Calculated properties

[r2SCAN-D4/SMD//B3LYP-D4] aqueous Si–N cleavage of the SiF3-NHSiH3 cluster model of SiN_x with water as the reactant and H2SO4 as the promoter, 3 extra explicit H2O, [preassociated etchant] = 1 M, associative mechanism (remark: this method missed its lab check; no saddle was found, so a constrained structure stands in for it; in ωB97M-V/SMD it lies below a neighboring minimum, so is no barrier from that side): ΔG at 25 °C from the separated reactants to the first transition state (Si–O bond formation with hydrogen transfer) = 33.0 kJ mol⁻¹
[PBE0-D3(BJ)/SMD//B3LYP-D4] the aqueous oxidation of the Si-Si bond of Si(SiH3)(OH)2-SiH3 (a cluster model of silicon) by H2O2, 2 further explicit waters, etchant at 1 mol/L, multistep oxidation (remark: this method missed its lab check; in ωB97M-V/SMD it lies below a neighboring minimum, so is no barrier from that side): ΔG(separated reactants → TS1) for Si-O formation with 2 H transfers at 25 °C = 73.1 kJ mol⁻¹, relative Gibbs energy of TS2 (hydrogen transfer, 25 °C, separated reactants as zero) = 71.4 kJ mol⁻¹
[ωB97M-V/SMD//B3LYP-D4] Si–Ge bond scission in aqueous Si(GeH3)3-GeH3, a molecular model of SiGe, by H2O with the aid of H3PO4, microsolvated by 3 additional H2O, c(etchant) = 1 mol/L, direct path without an adduct (remark: this method missed its lab check; no saddle was found, so a constrained structure stands in for it): ΔG_TS1 vs. isolated reactants (Si-O forms, Si-Ge breaks, H transfer, 25 °C) = 139.2 kJ mol⁻¹
[LC-ωPBE-D3(BJ)/SMD//B3LYP-D4] the aqueous cleavage of the Si-C bond of SiF3-CH2OH (a cluster model of a low-k film, as made or after a plasma) by HF2⁻, 3 further explicit waters, etchant at 1 mol/L, associative path (remark: this method missed its lab check; no saddle was found, so a constrained structure stands in for it; in ωB97M-V/SMD it lies below a neighboring minimum, so is no barrier from that side): ΔG_TS1 relative to the sum of the isolated reactants (Si–F bond making, T = 25 °C) = 25.5 kJ mol⁻¹
[LC-ωPBE-D3(BJ)/SMD//B3LYP-D4] the aqueous oxidation of the Si-C bond of Si(OSiH3)(OH)2-CH3 (a cluster model of a low-k organosilicate) by H2O2, 3 further explicit waters, etchant at 1 mol/L, multistep oxidation (remark: this method missed its lab check; in ωB97M-V/SMD it lies below a neighboring minimum, so is no barrier from that side): ΔG(separated reactants → TS1) for Si-O formation with 2 H transfers at 25 °C = 97.5 kJ mol⁻¹